Calculated properties

Rb2Bi2(SeO3)3F2 (Cm); r2SCAN (remark: signs depend on the cell's orientation); Pockels coefficient (r13) 2.47 pm/V; Pockels coefficient (r51) 2.16 pm/V; Pockels coefficient (r11) -0.81 pm/V; Pockels coefficient (r33) 0.50 pm/V
Cu2ZnSiTe2S2 (C2); r2SCAN (remark: signs depend on the cell's orientation); Pockels coefficient (r12) -0.50 pm/V; Pockels coefficient (r61) -0.04 pm/V
AgAlGeTe4 (I-4); r2SCAN and r2SCAN+rVV10 (remark: signs depend on the cell's orientation); Pockels coefficient (r41) -8.61 pm/V; Pockels coefficient (r63) -7.62 pm/V; Pockels coefficient (r51) 4.32 pm/V; Pockels coefficient (r13) 3.19 pm/V
Li2ZnSnSe4 (Pc); r2SCAN (remark: signs depend on the cell's orientation); Pockels coefficient (r11) 3.43 pm/V; Pockels coefficient (r21) -1.62 pm/V; Pockels coefficient (r62) -1.61 pm/V; Pockels coefficient (r31) -1.46 pm/V; Pockels coefficient (r53) -1.31 pm/V; Pockels coefficient (r42) -0.61 pm/V
AsTeS2 (P1); r2SCAN and r2SCAN+rVV10 (remark: signs depend on the cell's orientation); Pockels coefficient (r52) 0.35 pm/V; Pockels coefficient (r21) -0.34 pm/V; Pockels coefficient (r61) -0.27 pm/V; Pockels coefficient (r31) 0.26 pm/V; Pockels coefficient (r51) -0.09 pm/V; Pockels coefficient (r13) 0.05 pm/V
CaBi2PdO6 (R3); r2SCAN (remark: signs depend on the cell's orientation); Pockels coefficient (r51) -9.77 pm/V; Pockels coefficient (r11) -8.39 pm/V; Pockels coefficient (r13) -7.22 pm/V; Pockels coefficient (r41) -6.79 pm/V; Pockels coefficient (r33) -6.20 pm/V; Pockels coefficient (r22) -3.54 pm/V
monoclinic bismuth titanate; r2SCAN (remark: signs depend on the cell's orientation); Pockels coefficient (r53) 1.87 pm/V; Pockels coefficient (r31) 1.62 pm/V; Pockels coefficient (r21) -0.31 pm/V; Pockels coefficient (r11) -0.15 pm/V
chalcopyrite InGaP2; r2SCAN (remark: signs depend on the cell's orientation); Pockels coefficient (r63) -2.02 pm/V; Pockels coefficient (r41) -1.97 pm/V
Cu2InAlSe3S (P1); r2SCAN (remark: signs depend on the cell's orientation); Pockels coefficient (r13) -0.95 pm/V; Pockels coefficient (r53) -0.81 pm/V; Pockels coefficient (r11) -0.72 pm/V; Pockels coefficient (r31) -0.62 pm/V; Pockels coefficient (r43) 0.34 pm/V; Pockels coefficient (r22) 0.29 pm/V
Ag2AsPSe4 (P1); r2SCAN and r2SCAN+rVV10 (remark: signs depend on the cell's orientation); Pockels coefficient (r22) -6.72 pm/V; Pockels coefficient (r11) -4.51 pm/V; Pockels coefficient (r43) -2.41 pm/V; Pockels coefficient (r63) -2.30 pm/V; Pockels coefficient (r32) -2.20 pm/V; Pockels coefficient (r53) -2.04 pm/V
Ge3N4 (P31c); r2SCAN (remark: signs depend on the cell's orientation); Pockels coefficient (r11) -0.31 pm/V; Pockels coefficient (r13) 0.30 pm/V; Pockels coefficient (r51) 0.29 pm/V; Pockels coefficient (r33) 0.01 pm/V
AgAlP2S6 (Fdd2); r2SCAN (remark: signs depend on the cell's orientation); Pockels coefficient (r13) 5.36 pm/V; Pockels coefficient (r33) -2.48 pm/V; Pockels coefficient (r51) 2.37 pm/V; Pockels coefficient (r23) -1.23 pm/V; Pockels coefficient (r42) 0.45 pm/V
Mg2Sn2As3P (C2); r2SCAN and r2SCAN+rVV10 (remark: signs depend on the cell's orientation); Pockels coefficient (r61) -2.68 pm/V; Pockels coefficient (r43) 2.62 pm/V; Pockels coefficient (r12) -2.55 pm/V; Pockels coefficient (r32) 2.50 pm/V; Pockels coefficient (r41) 2.46 pm/V; Pockels coefficient (r63) 2.27 pm/V
CdZnTe2 (I-42d); r2SCAN and r2SCAN+rVV10 (remark: signs depend on the cell's orientation); Pockels coefficient (r63) -4.62 pm/V; Pockels coefficient (r41) -4.56 pm/V
hilgardite-1A (Ca2B5O9Cl·H2O); r2SCAN (remark: signs depend on the cell's orientation); Pockels coefficient (r32) -0.41 pm/V; Pockels coefficient (r43) -0.22 pm/V; Pockels coefficient (r33) 0.22 pm/V; Pockels coefficient (r12) 0.17 pm/V; Pockels coefficient (r62) 0.12 pm/V; Pockels coefficient (r52) 0.10 pm/V
BaAl2SiS6 (P1); r2SCAN (remark: signs depend on the cell's orientation); Pockels coefficient (r33) -2.53 pm/V; Pockels coefficient (r21) 1.66 pm/V; Pockels coefficient (r43) 1.59 pm/V; Pockels coefficient (r22) -1.54 pm/V; Pockels coefficient (r11) -1.54 pm/V; Pockels coefficient (r62) 1.49 pm/V
Te2Se (R3m); r2SCAN and r2SCAN+rVV10 (remark: signs depend on the cell's orientation); Pockels coefficient (r22) -9.79 pm/V; Pockels coefficient (r33) -9.76 pm/V; Pockels coefficient (r51) 2.61 pm/V; Pockels coefficient (r13) -0.86 pm/V
NSe2 (P1); r2SCAN and r2SCAN+rVV10 (remark: signs depend on the cell's orientation); Pockels coefficient (r12) 10.2 pm/V; Pockels coefficient (r22) 7.95 pm/V; Pockels coefficient (r61) 6.73 pm/V; Pockels coefficient (r32) 3.99 pm/V; Pockels coefficient (r52) -2.18 pm/V; Pockels coefficient (r63) -2.00 pm/V
TiP2S6 (Fdd2); r2SCAN (remark: signs depend on the cell's orientation); Pockels coefficient (r23) 9.55 pm/V; Pockels coefficient (r33) -8.46 pm/V; Pockels coefficient (r42) 6.85 pm/V; Pockels coefficient (r13) 5.61 pm/V; Pockels coefficient (r51) 2.24 pm/V
selenium disulfide (SeS2) (C2); r2SCAN and r2SCAN+rVV10 (remark: signs depend on the cell's orientation); Pockels coefficient (r41) 0.30 pm/V; Pockels coefficient (r52) 0.11 pm/V
HgBeS2 (Pna21); r2SCAN (remark: signs depend on the cell's orientation); Pockels coefficient (r33) 6.07 pm/V; Pockels coefficient (r23) -4.27 pm/V; Pockels coefficient (r42) -2.61 pm/V; Pockels coefficient (r51) -2.60 pm/V; Pockels coefficient (r13) -1.51 pm/V
Ca2Si5N8 (Cc); r2SCAN (remark: signs depend on the cell's orientation); Pockels coefficient (r31) -0.15 pm/V; Pockels coefficient (r53) 0.06 pm/V; Pockels coefficient (r21) 0.05 pm/V; Pockels coefficient (r51) 0.03 pm/V
SrCaZn2F8 (I-4); r2SCAN (remark: signs depend on the cell's orientation); Pockels coefficient (r63) -0.23 pm/V; Pockels coefficient (r41) 0.19 pm/V; Pockels coefficient (r51) -0.08 pm/V; Pockels coefficient (r13) 0.01 pm/V
Mg2ZnO3 (Cc); r2SCAN (remark: signs depend on the cell's orientation); Pockels coefficient (r23) 0.96 pm/V; Pockels coefficient (r42) 0.90 pm/V; Pockels coefficient (r31) 0.05 pm/V; Pockels coefficient (r53) -0.01 pm/V